Calculated properties

[RPBE//r2SCAN+rVV10] pristine β-Ga2O3(010), reaction Ga(CH3COO)* + CH3COOH(g) → Ga(CH3COO)2* + H* (on O) at a top Ga atom (originally bonded to 3 O), surface area of 1.37 nm² per cell (remark: not checked against measurements; a state may be metastable; the surface is metastable, as it has a lower form): reaction energy of ligand uptake = -1.65 eV
[rev-vdW-DF2//r2SCAN+rVV10] bare a-Al2O3 slab, reaction Al(CF3COO)2* + CF3COOH(g) → Al(CF3COO)3* + H* (on O) at a top Al atom (originally bonded to 3 O), surface area of 1.11 nm² per cell (remark: not checked against measurements; crowded by its periodic images; one patch of a glass that a learned potential made): reaction energy of ligand uptake = -1.51 eV
[RPBE//r2SCAN+rVV10] HfF4(100), reaction Hf(HCOO)* + F* + HCOOH(g) → Hf(HCOO)2* + HF(g) at a top Hf atom (originally bonded to 6 F), 1.52 nm² cell (remark: not checked against measurements): reaction energy of ligand uptake = 0.32 eV
[r2SCAN+rVV10] bare a-HfO2 slab, reaction Hf(tfac)* + Htfac(g) → Hf(tfac)2* + H* (on O) (tfac = trifluoroacetylacetonate) at a top Hf atom (originally bonded to 5 O), surface area of 1.19 nm² per cell (remark: not checked against measurements; a state may be metastable; crowded by its periodic images; one patch of a glass that a learned potential made): reaction energy of ligand uptake = -1.93 eV
[HSE06-D3(BJ)//r2SCAN+rVV10] amorphous-phase AlF3, reaction Al(acac)2* + F* + Sn(acac)2(g) → Al(acac)3* + SnF(acac)(g) at a top Al atom (originally bonded to 5 F), surface area of 1.39 nm² per cell (remark: not checked against measurements; a state may be metastable; crowded by its periodic images; one site of one small amorphous model): reaction energy of ligand uptake = 0.43 eV
[HSE06-D3(BJ)//r2SCAN+rVV10] β-ZrF4(100), reaction Zr* + TMEDA(g) → Zr(TMEDA)* (TMEDA = tetramethylethylenediamine) at a top Zr atom (originally bonded to 6 F), 1.54 nm² cell (remark: not checked against measurements): reaction energy of ligand uptake = -1.84 eV
[ωB97M-V//r2SCAN+rVV10] fluorinated (110) surface of rutile SnO2 bearing 9.3 F atoms per nm², reaction Sn(CH3)* + F* + CH4(g) → Sn(CH3)2* + HF(g) at a top Sn atom (originally bonded to 5 O and 1 F), surface area of 1.29 nm² per cell (remark: not checked against measurements; a state may be metastable; sensitive to the slab's thickness): reaction energy of ligand uptake = 3.44 eV
[r2SCAN+rVV10] LaF3(0001), reaction LaI* + F* + SiI4(g) → LaI2* + SiFI3(g) at a top La atom (originally bonded to 9 F), 1.33 nm² cell (remark: not checked against measurements): reaction energy of ligand uptake = -0.70 eV
[RPBE//r2SCAN+rVV10] amorphous-phase HfF4, reaction Hf(HCOO)* + F* + HCOOH(g) → Hf(HCOO)2* + HF(g) at a top Hf atom (originally bonded to 6 F), surface area of 1.39 nm² per cell (remark: not checked against measurements; one site of one small amorphous model): reaction energy of ligand uptake = 0.49 eV